Computed values

Q: What does r2SCAN+rVV10 give for Sb(0001) on HfO2(001) (tetragonal zirconia structure) (remark: this method failed a lab check: a work of adhesion's change between two substrates)?
A: The work of interfacial separation per unit area is 0.36 J/m^2 and the work of adhesion (limited to the metal's work of cohesion) is 0.36 J/m^2.

Q: What does r2SCAN meta-GGA give for Lu3Si5 on Si(001)?
A: The interfacial energy per unit area (γ<sub>int</sub>) is 0.83 J/m^2.

Q: What does r2SCAN+rVV10 give for 1L α-In<sub>2</sub>Se<sub>3</sub> (octahedral In down)/Nb(100) (remark: the sheet didn't stay whole)?
A: The unrelaxed W<sub>sep</sub> is 5.828 J/m^2, the interfacial separation d<sub>int</sub> is 1.482 Å, the work function Φ of the contact is 3.629 eV and the shift of the vacuum level caused by the 2D overlayer is 1.005 eV.

Q: What does r2SCAN with HSE06 band edges give for Y2Au on AlSb(001) (remark: this method failed its lab check)?
A: The electron Schottky barrier is 0.27 eV and the hole Schottky barrier is 1.30 eV.

Task: estimate the r2SCAN with HSE06's opening result for an a-SiO<sub>2</sub>/largely crystalline HfO<sub>2</sub> stack with a dipole layer of 75% Ca/25% Ra oxide (remark: a learned potential made the glass).
Answer: computed slab E<sub>g</sub> 4.704 eV

Q: What does r2SCAN with HSE06 band edges give for Si(111) contacted by YIn (remark: this method failed its lab check)?
A: The electron Schottky barrier is 0.35 eV and the hole Schottky barrier is 0.77 eV.

Task: estimate the r2SCAN+rVV10 result for cubic PbTiO<sub>3</sub>(100) with a Rh(100) overlayer.
Answer: shortest nearest-neighbour distance across the interface 2.05 Å and interfacial dipole 0.98 eV

Q: What does r2SCAN with HSE06 band edges give for AlGaN<sub>2</sub>(10-10) contacted by ScPd (remark: this method failed its lab check)?
A: The electron Schottky barrier is 1.13 eV and the hole Schottky barrier is 3.05 eV.

Task: estimate the r2SCAN with HSE06 band edges result for crystalline Nb3Tc on amorphous Al2O3 with 7 O/nm² between them (remark: a learned potential made the glass; doubtful).
Answer: hole Schottky barrier 3.837 eV

Q: What does r2SCAN+rVV10 with HSE06 band edges give for HfS2 on MoTe2 (remark: this method failed a lab check: barrier for holes)?
A: The band offset VBM(bottom layer) − VBM(top layer) is 1.684 eV.

Task: estimate the r2SCAN+rVV10 result for PtTeS on SnS2.
Answer: binding energy E<sub>b</sub> 13.61 meV/Å², interface spacing 3.289 Å and interfacial dipole 0.132 eV

Q: What does r2SCAN+rVV10 with HSE06 band edges give for Ca<sub>2</sub>ZnN<sub>2</sub>(110) deposited on BiO<sub>2</sub>(001)?
A: The band offset VBM(film) − VBM(substrate) is 1.84 eV and the band offset CBM(film) − CBM(substrate) is 1.13 eV.

Q: What does r2SCAN+rVV10 give for a TiN(001)/rock salt-structured HfN(001) stack?
A: The work of interfacial separation per unit area is 1.61 J/m^2, the work of adhesion (limited to the metal's work of cohesion) is 1.61 J/m^2, the wetting angle is 96 degrees and the equilibrium interface separation d<sub>eq</sub> is 2.49 Å.

Task: estimate the r2SCAN meta-GGA result for the Y<sub>0.6</sub>Ga<sub>0.4</sub>O<sub>1.5</sub>/Si interface (remark: a learned potential made the glass; this method failed its lab check).
Answer: insulator mass density ρ 5.062 g/cm3 and high-frequency dielectric constant of the insulator 3.655

Q: What does r2SCAN+rVV10 give for Ba<sub>2</sub>PbO<sub>4</sub>(001) with a ZnGa<sub>2</sub>O<sub>4</sub>(100) overlayer?
A: The interface separation energy is 1.62 J/m^2, the shortest nearest-neighbour distance across the interface is 1.81 Å and the interfacial dipole is 2.44 eV.

Task: estimate the r2SCAN meta-GGA result for C-doped ScSi(010)/Si(001) interface (C on Si site) (impurity sheet density 1.69×10¹⁴ cm⁻²) (remark: another sort of site lies lower; the Fermi level reaches a band edge; a lone dopant may differ; an idealized interface; this method failed its lab check).
Answer: change in n-type Schottky barrier height (doped − undoped) 0.24 eV

Task: estimate the r2SCAN+rVV10 result for NiBr<sub>2</sub>(0001) with a LuVO<sub>4</sub>(100) overlayer.
Answer: interface separation energy 0.29 J/m^2, shortest nearest-neighbour distance across the interface 3.14 Å and interfacial dipole 0.18 eV

Q: What does r2SCAN meta-GGA give for GaAs(100) contacted by Er<sub>2</sub>Pt?
A: The interfacial energy per unit area (γ<sub>int</sub>) is -1.03 J/m^2.

Task: estimate the r2SCAN meta-GGA result for a crystalline HfTaN<sub>2</sub> gate electrode on Al<sub>2</sub>O<sub>3</sub>, with 7 O/nm² at the interface (remark: a learned potential made the glass; this method failed its lab check).
Answer: effective workfunction Φ<sub>eff</sub> 4.873 eV

Q: What does r2SCAN+rVV10 give for NbSb<sub>2</sub>(10-1) with a Nb<sub>4</sub>AlC<sub>3</sub>(0001) overlayer?
A: The interface separation energy is 2.53 J/m^2, the shortest nearest-neighbour distance across the interface is 2.62 Å and the contact potential V<sub>c</sub> is -0.27 eV.

Task: estimate the r2SCAN+rVV10 result for P21/m Ta2Se3(10-1) on F-43m CdSe(110).
Answer: shortest nearest-neighbour distance across the interface 3.12 Å and interfacial dipole -0.14 eV

Task: estimate the HSE06 hybrid DFT result for iron incorporated on aluminum, gallium or indium sites at the interface between In<sub>0.5</sub>Al<sub>0.5</sub>P and the In<sub>0.5</sub>Ga<sub>0.5</sub>P(001) substrate (impurity sheet density 1.55×10¹⁴ cm⁻²).
Answer: interface segregation energy with respect to a bulk-like site in In<sub>0.5</sub>Ga<sub>0.5</sub>P 0.00 eV, interface segregation energy with respect to a bulk-like site in In<sub>0.5</sub>Al<sub>0.5</sub>P -0.05 eV, partitioning energy (bulk In<sub>0.5</sub>Al<sub>0.5</sub>P minus bulk In<sub>0.5</sub>Ga<sub>0.5</sub>P) 0.06 eV and change in the band discontinuities ΔE<sub>v</sub> and ΔE<sub>c</sub> (In<sub>0.5</sub>Al<sub>0.5</sub>P minus In<sub>0.5</sub>Ga<sub>0.5</sub>P) 0.00 eV

Q: What does r2SCAN+rVV10 give for P4/mmm TaRu(101) on Pm-3m ThRh3(100)?
A: The interface separation energy is 5.07 J/m^2, the shortest nearest-neighbour distance across the interface is 2.42 Å and the contact potential V<sub>c</sub> is -0.27 eV.

Q: What does r2SCAN meta-GGA give for S in place of Si at the interface of NiSi2(111) on Si(111), type A (1.95×10¹⁴ per cm²) (remark: a lone dopant may differ; an idealized interface; this method failed its lab check)?
A: The interface segregation energy with respect to a bulk-like site in NiSi<sub>2</sub> is -1.12 eV and the change in n-type Schottky barrier height (doped − undoped) is -0.27 eV.

Q: What does r2SCAN with HSE06 band edges give for PdGe on ZnO(0001) (remark: this method failed its lab check)?
A: The electron Schottky barrier is 0.30 eV and the hole Schottky barrier is 2.20 eV.

Task: estimate the r2SCAN meta-GGA result for the C-on-As substitutional defect at the interface of AlAs on (001)-oriented GaAs (impurity sheet density 1.56×10¹⁴ cm⁻²).
Answer: energy for As-site substitution in the GaAs interior with respect to the main interfacial site 0.47 eV, energy for As-site substitution in the seventh GaAs atomic plane with respect to the main interfacial site 0.49 eV, solute energy measured from the principal interface site (substitutional for As, third GaAs atomic plane) 0.56 eV, E(As site, 1st atomic layer of GaAs) − E(main interface site) 0.27 eV, solute energy relative to the main interface site (substituted for As, second atomic layer on the AlAs side) 0.00 eV and energy for As-site substitution in the AlAs interior with respect to the main interfacial site 0.14 eV

Task: estimate the r2SCAN with hybrid band edges result for the Zr<sub>0.7</sub>Si<sub>0.3</sub>O<sub>2</sub>/GaN interface (remark: a learned potential made the glass; this method failed a lab check: barrier for electrons).
Answer: electron injection barrier 1.963 eV

Task: estimate the r2SCAN+rVV10 result for hexagonal GaN(11-20) with a Cr<sub>2</sub>O<sub>3</sub>(01-12) overlayer.
Answer: interface separation energy 2.93 J/m^2, shortest nearest-neighbour distance across the interface 1.93 Å and interfacial dipole -0.18 eV

Q: What does r2SCAN with HSE06's opening give for an a-SiO<sub>2</sub>/largely crystalline HfO<sub>2</sub> stack with a dipole layer of 50% Sc/50% Ta oxide, 10.9×10¹⁴ cations cm⁻² (remark: a learned potential made the glass; this method failed its lab check)?
A: The computed slab E<sub>g</sub> is 4.795 eV.

Q: What does r2SCAN meta-GGA give for Cd<sub>2</sub>SeTe(110) contacted by NiSi<sub>2</sub>?
A: The interfacial energy per unit area (γ<sub>int</sub>) is 1.02 J/m^2.

Task: estimate the a dielectric-dependent hybrid+SOC result for the β-Ga<sub>2</sub>O<sub>3</sub>/β-Al<sub>0.25</sub>In<sub>0.25</sub>Ga<sub>1.5</sub>O<sub>3</sub> heterojunction, strained to β-Al<sub>0.25</sub>In<sub>0.25</sub>Ga<sub>1.5</sub>O<sub>3</sub> (−201) (remark: this method failed a lab check: barrier for holes).
Answer: band offset VBM(first layer) − VBM(second layer) -0.076 eV

Q: What does r2SCAN+rVV10 give for RbNdS<sub>2</sub>(10-14) with a GaSb(110) overlayer?
A: The interface separation energy is 0.40 J/m^2, the shortest nearest-neighbour distance across the interface is 2.40 Å and the interfacial dipole is 1.10 eV.